DFT results

We ran PET-OMat-S (machine-learned potential) on TiTa7Al2C6 in P3m1 and found that its ΔHf is -0.66 eV per atom. We ran PBEsol on 3R-calcium disilicide and found that its ΔHf is -0.42 eV per atom. In the lab, CaSi2 (C12, R-3m) shows a formation enthalpy of -151 kJ/mol (298 K). When rhombohedral Cu2Al3 intermetallic in R-3m, #166 is calculated with PBEsol (remark: doubtful: it includes the strain energy of another functional's geometry), the ΔHf is -0.07 eV per atom. We ran rev-vdW-DF2 on monoclinic molybdenum rhenium sulfide (MoReS4) in Pm, #6 and found that its ΔHf is -0.76 eV per atom.